{"compound": "trigonal Ba3Ti2MnO9", "space_group": "P-3m1, no. 164", "system": "neutral oxygen vacancy (next to 2 Ti), 45-atom cell", "method": "DD-RSH-CAM", "calculated energy separation between the highest filled and lowest empty states [eV]": 0.000, "total spin magnetic moment of the cell [μB]": 11, "maximum site-projected spin moment [μB]": 3.630}